Calculated properties

Q: What does HSE06 give for a boron–gallium defect pair (B_{Si}–Ga_{Si}) in 4H-silicon carbide (lowest-energy structure taken separately for each charge) (remark: not checked against measurements)?
A: The transition level ε(0/-) measured from the VBM is 0.53 eV, the pressure dependence of the (0/-1) level above EV, d(ET − EV)/dP is -4 meV/GPa and the pressure dependence of the (0/-1) level depth below EC, d(EC − ET)/dP is 7 meV/GPa.

Task: estimate the HSE06 result for N on O's site in HfZrO4 (Pc) (on the O site with 2 Hf + 2 Zr neighbours at a mean 2.19 Å, and after taking an electron on the O site with 2 Hf + 2 Zr neighbours at a mean 2.19 Å, net spin 0 μB at charge +5 and 1 μB at charge +4, in a metastable form at charge +4) (remark: it has rearranged away from the named sites; one charge is never the lowest (negative U); an unsure charge correction; a lower structure may be missing).
Answer: transition level ε(5+/4+) measured from the VBM 3.88 eV and transition level ε(5+/4+) measured down from the CBM 1.74 eV

Q: What does G₀W₀@r²SCAN + r²SCAN relaxation energies give for interstitial chlorine in β-gallium(III) oxide (C2/m) (remark: a lower state may be missing; an unsure finite-size correction; the carriers may be the host's own; a charge may not be stable; the host's gap may be too narrow; not converged with the cell's size; not checked against measurements)?
A: The transition level ε(3+/2+) measured from the VBM is 0.73 eV.

Task: estimate the HSE06 + a hydrogenic model with r²SCAN's band mass result for an aluminum substitutional on strontium in Aurivillius-phase strontium bismuth tantalate (Cmc2₁) (remark: the host's gap is unsure; this method missed its lab check).
Answer: transition level ε(+/0) measured from the VBM 3.76 eV and transition level ε(+/0) measured down from the CBM 0.00 eV